Computed values

Compound & System & Theory & Remark & Transition-state energy referenced to the reactants at infinite separation [eV] & Activation barrier from the adsorbed state [eV] \\
\hline
methyl-terminated amorphous SiO2 with residual OH (2.8 Si-CH3 and 1.4 OH per nm²), a model of SiOCH & reaction O-[C3H9Si]* + Ru(EtCp)2 → O-Ru(EtCp)* + [C3H9Si]EtCp (Ru(EtCp)2 = bis(ethylcyclopentadienyl)ruthenium) at a full inhibitor layer of hexamethyldisilazane (bound by SiMe3(NHSiMe3) + H* → SiC3H9* + SiC3H11N; 0.7 per nm²), lateral cell area: 1.45 nm² & rev-vdW-DF2//r2SCAN+rVV10 & not checked against measurements; from a constrained structure, not a true saddle; one patch of a glass that a learned potential made; the slab may have a lower form & 3.71 & 4.36 \\
clean Ru(0001) surface & reaction [C6H17N2Si]* + HfCp(OMe)3 → OMe* + [C6H17N2Si]Hf(C5H5)(OMe)2* (HfCp(OMe)3 = (cyclopentadienyl)trimethoxohafnium) at a full inhibitor layer of bis(dimethylamino)dimethylsilane (bound by SiMe2(NMe2)2 → SiC6H17N2* + ½ H2; 1.9 per nm²), lateral cell area: 1.57 nm² & rev-vdW-DF2//r2SCAN+rVV10 & not checked against measurements; from a constrained structure, not a true saddle & 2.20 & 2.81 \\